{"compound": "Ga3Al3Sb2PAs3", "space_group": "Cm, monoclinic", "method": "hybrid DFT (HSE06)", "shortest distance from P to its first shell of neighbours [Å]": 2.359, "longest distance from P to its first shell of neighbours [Å]": 2.435}
{"compound": "YP5", "space_group": "P21/m, monoclinic", "method": "hybrid DFT (HSE06)", "shortest distance from P to its first shell of neighbours [Å]": 2.153, "longest distance from P to its first shell of neighbours [Å]": 2.196}
{"compound": "GaAl4BP6", "space_group": "Cm, monoclinic", "method": "DFT (r2SCAN)", "shortest distance from P to its first shell of neighbours [Å]": 1.994, "longest distance from P to its first shell of neighbours [Å]": 2.430}